DFT results

* Cu2Cd2O5 (space group No. 166): r2SCAN meta-GGA calculated density 6.71 g/cc, energy above the lowest-energy combination of other phases 135 meV/atom, E_coh 3.50 eV/atom, density of states at the Fermi level 0.54 per eV per atom
* Sr3YFeN4 (space group No. 4): r2SCAN meta-GGA calculated density 4.73 g/cc, energy above the lowest-energy combination of other phases 49 meV/atom, E_coh 4.72 eV/atom, density of states at the Fermi level 0.05 per eV per atom
* VWCr2 (space group Cmme): r2SCAN meta-GGA calculated density 10.03 g/cc, energy above the lowest-energy combination of other phases 31 meV/atom, E_coh 4.91 eV/atom, density of states at the Fermi level 0.46 per eV per atom
* Cu4AuPO4 (space group No. 2): r²SCAN+rVV10 calculated density 7.52 g/cc, energy above the lowest-energy combination of other phases 42 meV/atom, E_coh 4.61 eV/atom
* NiRh4Bi5 (space group No. 63): r²SCAN+rVV10 calculated density 12.30 g/cc, energy above the lowest-energy combination of other phases 45 meV/atom, E_coh 4.24 eV/atom, density of states at the Fermi level 0.62 per eV per atom
* InNbO3 (space group No. 227): r2SCAN meta-GGA calculated density 5.74 g/cc, energy above the lowest-energy combination of other phases 69 meV/atom, E_coh 5.75 eV/atom, density of states at the Fermi level 0.05 per eV per atom
* Mn3FeNi4 (space group I4/mmm): r2SCAN meta-GGA calculated density 7.77 g/cc, energy above the lowest-energy combination of other phases 45 meV/atom, E_coh 4.32 eV/atom, density of states at the Fermi level 0.63 per eV per atom
* Ti6Fe7Zn5 (space group P63/mmc): r2SCAN meta-GGA calculated density 6.68 g/cc, energy above the lowest-energy combination of other phases 20 meV/atom, E_coh 4.01 eV/atom, density of states at the Fermi level 0.49 per eV per atom
* In2VO5 (space group No. 33): r²SCAN+U calculated density 6.39 g/cc, energy above the lowest-energy combination of other phases 0 meV/atom [experiment: In2VO5 (Pnma): density = 6.52 g/cm³ (single crystal, measured density)]
* CaCl2F8 (space group P4/mcc): r2SCAN meta-GGA calculated density 2.53 g/cc, energy above the lowest-energy combination of other phases 44 meV/atom, E_coh 2.67 eV/atom
* ScFeGe (space group No. 189): r2SCAN meta-GGA calculated density 5.87 g/cc, energy above the lowest-energy combination of other phases 23 meV/atom, E_coh 4.76 eV/atom, density of states at the Fermi level 0.24 per eV per atom
* ZnFeO(PO4) (space group No. 15): r²SCAN+U calculated density 4.35 g/cc, energy above the lowest-energy combination of other phases 28 meV/atom
* MgAlPO (space group No. 3): r²SCAN+rVV10 calculated density 2.70 g/cc, energy above the lowest-energy combination of other phases 84 meV/atom, E_coh 4.79 eV/atom
* Zr2CuSi (space group No. 109): r2SCAN meta-GGA calculated density 6.36 g/cc, energy above the lowest-energy combination of other phases 50 meV/atom, E_coh 5.59 eV/atom, density of states at the Fermi level 0.91 per eV per atom
* AlMo2N5 (space group No. 2): r2SCAN meta-GGA calculated density 4.32 g/cc, energy above the lowest-energy combination of other phases 51 meV/atom, E_coh 5.54 eV/atom
* CoMn2S3 (space group No. 122): r²SCAN+U+rVV10 calculated density 3.51 g/cc
* CaMn3Ge (space group No. 5): r2SCAN meta-GGA calculated density 4.91 g/cc, energy above the lowest-energy combination of other phases 241 meV/atom, E_coh 3.26 eV/atom, density of states at the Fermi level 0.48 per eV per atom
* BiCuO2F (space group No. 9): r²SCAN+rVV10 calculated density 8.34 g/cc, E_coh 4.04 eV/atom
* CoGeS3 (space group No. 9): r2SCAN meta-GGA calculated density 3.57 g/cc, energy above the lowest-energy combination of other phases 74 meV/atom, E_coh 3.88 eV/atom
* ZnSnSb2 (space group F-43m): r²SCAN+rVV10 calculated density 5.72 g/cc, energy above the lowest-energy combination of other phases 39 meV/atom, E_coh 2.73 eV/atom, density of states at the Fermi level 0.10 per eV per atom [experiment: ZnSnSb2 (phase not stated): density = 5.67 g/cm³ (298 K, X-ray)]
* CuNbCO5 (space group No. 12), non-spin-polarized: r²SCAN+rVV10 calculated density 3.65 g/cc, E_coh 5.92 eV/atom
* Zn2Ru2O5 (space group No. 29): r2SCAN meta-GGA calculated density 7.01 g/cc, energy above the lowest-energy combination of other phases 83 meV/atom, E_coh 4.55 eV/atom
* Zr2TiO6 (space group No. 14): r2SCAN meta-GGA calculated density 5.42 g/cc, energy above the lowest-energy combination of other phases 44 meV/atom, E_coh 7.24 eV/atom
* V5Sn2Sb (space group No. 140): r2SCAN meta-GGA calculated density 7.11 g/cc, E_coh 4.09 eV/atom, density of states at the Fermi level 0.344 per eV per atom